Simulation summary

When Ba2 O6 Sr1 W1 (Fm-3m) (in the unit cell of Ba2SrSeO6) is calculated with r2SCAN meta-GGA, the mean nearest-neighbour (NN) spacing is 2.149 Å and the mean distance between the tungsten site and the 6 closest atoms is 1.894 Å.
We ran r2SCAN meta-GGA on Ge4 Hf1 Mo1 (C2/m) (in the unit cell of NbMoGe4) and found that its mean nearest-neighbour (NN) spacing is 2.698 Å and its mean distance between the hafnium site and the 10 closest atoms is 2.792 Å.
When Ga4 O8 Si1 (C2/m) ((001) plane strained biaxially by +4.5%, remaining dimensions unchanged) is calculated with r2SCAN meta-GGA, the mean nearest-neighbour (NN) spacing is 1.855 Å, the minimum first-shell distance around Si is 1.738 Å and the d_max from Si to its first coordination shell is 1.936 Å.
We ran r2SCAN meta-GGA on Al2 Co1 Pt1 (Pmc2_1) (in the unit cell of CoCuAl2) and found that its mean nearest-neighbour (NN) spacing is 2.426 Å and its mean distance between the platinum site and the 11 closest atoms is 2.621 Å.
When B1 Cu1 S2 (I-42d) ((100) plane strained biaxially by +2.25%, remaining dimensions unchanged) is calculated with r2SCAN meta-GGA, the mean nearest-neighbour (NN) spacing is 2.055 Å, the minimum first-shell distance around Cu is 2.296 Å and the d_max from Cu to its first coordination shell is 2.297 Å.
When vanadium tetraphosphide (VP4) (C2/c) ((100) plane strained biaxially by -2.4%, remaining dimensions unchanged) is calculated with r2SCAN meta-GGA, the mean nearest-neighbour (NN) spacing is 2.217 Å, the minimum first-shell distance around P is 2.191 Å and the d_max from P to its first coordination shell is 2.381 Å.
We ran r2SCAN meta-GGA on Ca2 Cd1 O3 (P-3m1) (in the unit cell of Sr2CdO3) and found that its mean nearest-neighbour (NN) spacing is 2.496 Å and its mean distance between the calcium site and the 6 closest atoms is 2.506 Å.
We ran r2SCAN+rVV10 on manganese diselenide (MnSe2) (P6_3/mmc) (in the unit cell of VSe2) and found that its mean nearest-neighbour (NN) spacing is 2.485 Å and its mean distance between the manganese site and the 6 closest atoms is 2.485 Å.
When Cd1 Mg3 S4 (R-3m) (in the unit cell of Mg3ZnS4) is calculated with r2SCAN meta-GGA, the mean nearest-neighbour (NN) spacing is 2.572 Å and the mean distance between the cadmium site and the 6 closest atoms is 2.655 Å.
When Mg2 N2 Sr1 (P-3m1) ((0001) plane strained biaxially by +2%, remaining dimensions unchanged) is calculated with r2SCAN meta-GGA, the mean nearest-neighbour (NN) spacing is 2.315 Å, the minimum first-shell distance around N is 2.199 Å and the d_max from N to its first coordination shell is 2.206 Å.
We ran r2SCAN meta-GGA on 3C-SiC (F-43m) (+0.75% shear strain between [110] and [001]) and found that its mean nearest-neighbour (NN) spacing is 1.882 Å, its minimum first-shell distance around C is 1.882 Å and its d_max from C to its first coordination shell is 1.890 Å.
When As1 C2 Hf4 S1 (P-6m2) (in the unit cell of Hf4AuC2S) is calculated with DFT (PBEsol), the mean nearest-neighbour (NN) spacing is 2.399 Å and the mean distance between the arsenic site and the 12 closest atoms is 3.058 Å.